Simulation summary

We ran r²SCAN on a free-standing (112̄0) nanofilm (thickness 0.65 nm) of hexagonal MoP (P6̄m2, no. 187) (4 layers of atoms, upper face decorated with ordered fluorine adatoms at an areal density of 5.6 nm⁻²) and found that its relaxed d_1,2 (top layer = 1) is 1.596 Å, its relaxed d_2,3 (top layer = 1) is 1.594 Å and its relaxed d_3,4 (top layer = 1) is 1.549 Å.
We ran r²SCAN on I trapped at a vacancy of Ti in TiSi2 (Cmcm) (I next to 10 Si and 3 Ti, one Si atom moved from its own site to a site of Ti) (remark: not checked against measurements; the lowest interstitial has a host atom off its site, which may take a high barrier to reach; the small cell strains the interstitial, raising its energy) and found that its binding energy Eb between the vacancy and the I interstitial (zero-point vibrations omitted, positive if binding is favourable) is 3.16 eV and its vacancy trapping energy of interstitial iodine with zero-point correction (positive when trapping is favorable) is 3.16 eV.
We ran RPBE//r²SCAN+rVV10 on the reaction N-H* + SiH3(NiPr2) → N-SiH3* + HNiPr2 (first ligand exchange) on aminated monoclinic HfO2(001), with 3.8 bridging NH2 and 3.8 bridging OH per nm² (lateral cell size 1.06 nm²) (remark: r2SCAN+rVV10 missed its lab check on barriers; the path ends above the lowest product, and the step's own rise may be far lower) and found that its overall barrier Eb (biggest climb from any state to a downstream state, up to and including desorption) is 1.90 eV.
We ran rev-vdW-DF2 on the reaction SiH3Cl* → SiH2Cl* + H* on Si-terminated tetragonal MoSi2(112) precovered with 19.4 Mo per nm² (1.24 nm² cell) (remark: this method missed its lab check on clean surfaces' barriers; the path may rise further; only an estimate, as no saddle converged) and found that its ETS relative to the gas-phase reactant is -0.68 eV.
We ran HSE06 on r²SCAN geometries on a Zn atom (bonded to 5 O at 1.92 to 2.33 Å) in a-GaZnO (Ga:Zn = 2:1) (non-defective cell, melt-quench realization 7) (remark: such values missed their lab check; a learned potential made the glass) and found that its ⁶⁷Zn C_Q is 27.1 MHz.
When a B dopant on a P site in tetragonal ordered In₀.₅Al₀.₅P (P4̄m2, no. 115) (atoms exchanged with reservoirs of the pure elements) is calculated with r²SCAN with HSE06 band edges (remark: not checked against measurements), the defect formation energy E^f for a mid-gap Fermi level is 3.27 eV and the lowest-formation-energy charge state at midgap is -2 e.
When the etch step (*Ge)GeF3 + *Ge-F → *Ge + *Ge + GeF4(g) (GeF4 leaving, with a neighbour's F; once the site has reacted with 2 F2) on Si0.5Ge0.5(100)-(2×1), with one F on each dimer atom (1.22 nm² cell) is calculated with HSE06-D3(BJ)//r²SCAN+rVV10 with a ωB97M-V cluster correction (remark: r2SCAN+rVV10 missed its lab check on desorption; one random arrangement of the alloy), the ΔEr for forming the separated products is 1.84 eV and the ΔE_des of the gaseous product is 0.45 eV.
When Pca2₁ ZrO₂ with 6.25% Sn on the cation sites ((001) film, equibiaxial strain +2%, one SQS realization (Zr₃₀Sn₂O₆₄), lowest unconstrained path found for polarization switching in 32 f.u.) is calculated with r²SCAN+rVV10 (remark: not checked against measurements; the path passes a structure below both polar states; its saddle is one of uniform reversal), the ΔEsw (switching barrier) is 11.6 meV per formula unit.